Calculated properties

crystal; symmetry; case; theory; remark; electron affinity [eV]; experiment
BaCd2P2; P-3m1, No. 164; (11-20) surface, thickness t = 4.5 Å; DFT-r2SCAN; -; 2.7; -
ordered Cd0.5Zn0.5Te; I-42d, No. 122; (110) surface, thickness t = 8.9 Å; PBE+D4; -; 3.2; -
ordered Mg0.5Zn0.5O; P3m1, No. 156; (11-20) surface, thickness t = 4.9 Å; DFT-PBEsol; -; 3.2; -
rutile-type ZrO2; P42/mnm, No. 136; (001) surface, thickness t = 4.9 Å; LAK; -; 1.9; ZrO2 (phase not stated): electron affinity 2.5 eV
ordered Mg0.5Cd0.5Se; P3m1, No. 156; (11-20) surface, thickness t = 4.3 Å; DFT-PBE; -; 3.6; -
SnSSe; Cm, No. 8; 2D sheet, 2-layer; DFT (LDA); doubtful; 5.6; -
BaCl2; -; (001) surface slab, thickness ~9 Å, Br replacing the outermost Cl atoms; optB88-vdW; -; 2.1; -
rutile SnO2; P42/mnm; (100) surface, 12.1 Å film; DFT-PBE; -; 6.7; SnO2 (P42/mnm): electron affinity 4.9 eV
KLaTi2O6; I-42m, No. 121; (100) surface, thickness t = 5.5 Å; r²SCAN+rVV10; -; 1.8; -
wurtzite MgTe; -; (11-20) surface, thickness t = 20.5 Å; DFT-HSE06; -; 3.1; -
ordered Cd0.5Zn0.5Se; P3m1, No. 156; (11-20) surface, thickness t = 6.2 Å; PBEsol+D3(BJ); -; 4.0; -
rutile TiO2; -; (110) surface, thickness t = 6.4 Å; DFT (LDA); -; 5.4; TiO2 (rutile, P42/mnm): electron affinity 4 eV
Na2PdC2; P-3m1, No. 164; (11-20) surface, thickness t = 4.5 Å; DFT-r2SCAN; -; 1.8; -
Sb2Te3; Pnma, No. 62; 2D sheet, 2-layer; DFT (LDA); -; 4.4; -
Hf2ZrS3Se3; -; 2D sheet; PBE0@PBE; -; 4.3; -
Bi-I; -; (0001) surface, thickness t = 3.9 Å; DFT-r2SCAN; -; 4.1; -
MgO; Fm-3m, No. 225; (001) surface, thickness t = 6.4 Å; DFT-PBE; -; 1.8; MgO (Fm-3m): electron affinity 1 eV
BiSeCl; Pnma, No. 62; (001) surface, thickness t = 11.2 Å; AM05; -; 4.1; -
GeSiO4; P21/c; (010) surface, 6.6 Å film; HSE06@PBE; -; 5.2; -
tetragonal LaVO4; I41/amd; (110) surface, 10.5 Å film; DFT-PBEsol; -; 4.3; -
wurtzite AlN; P63mc, No. 186; (10-10) surface, thickness t = 13.5 Å; HSE06@PBE; -; 2.7; AlN (P63mc): electron affinity 1.9 eV
MoSeTe; Cm, No. 8; 2D sheet, 3-layer; PBE+D3(BJ); doubtful; 3.8; -
ordered ZnS0.5Se0.5; P3m1, No. 156; (11-20) surface, thickness t = 3.8 Å; DFT (LDA); -; 3.4; -
GaSb; -; (110) surface slab, thickness ~13 Å, P replacing the outermost Sb atoms; DFT-PBE; -; 4.5; -